First-principles data

We ran PBEsol+DMFT at 600 K with U = 4.4 eV on NaVSi2O6 (C2/c) (u: 4.4, double counting: following, kelvin: 600) and found that its minimum of the magnetic-ion character at the VBM and at the CBM (DMFT, 0 if gapless or if the gap is set by a wide band) is 90 %.

When ZrPtSn (P-62c) is calculated with r2SCAN, the magnetic moment per atom is 0.00 μ_B/atom.

We ran HSE06 on NaCN (sodium cyanide) (Imm2) and found that its V/N is 16.4 Å3/atom.

We ran PBE on MnNiAs (P6$_3$mc) and found that its magnetic moment per atom is 1.33 μ_B/atom.

When La$_4$Cu$_3$MoO$_{12}$ (Im-3m) is calculated with r2SCAN, the calculated band gap is 0.00 eV.

We ran r2SCAN on Ca$_7$Ni$_8$Zn$_6$Ge$_8$ (Fm-3m) and found that its magnetic moment per atom is 0.00 μ_B/atom.

When Li$_4$IrO$_5$ (P-1) is calculated with r2SCAN, the highest magnetic moment on any atom is 1.06 Bohr magnetons, the spontaneous magnetization is 0.00 T and the lowest energy among non-FM spin configurations, referenced to FM is -33 meV per magnetic atom.

We ran r2SCAN+U+rVV10 on perovskite potassium vanadium trifluoride and found that its ΔE$_f$ is -3.08 eV/atom.

We ran r2SCAN+rVV10 on K2AgCoF6 (P21/c) and found that its theoretical density is 4.22 g/cm³, its decomposition energy (negative if stable) is -9 meV per atom and its cohesive energy is 3.96 eV/atom.

When K$_3$I$_2$BrF$_{10}$ (Cmmm) is calculated with PBE, the V/N is 28.7 Å3/atom.

When B3 magnesium selenide is calculated with HSE06, the calculated lowest direct bandgap is 3.62 eV. Measurements on MgSe (F-43m) find a band gap of 4.05 eV (zinc blende, 300 K).

When PCl$_5$ (phosphorus(V) chloride) (Pbcm) is calculated with r2SCAN+D4, the ΔE$_f$ is -0.78 eV/atom. Measurements on PCl5 (P4/n) find a formation enthalpy of -443.5 kJ/mol (298 K).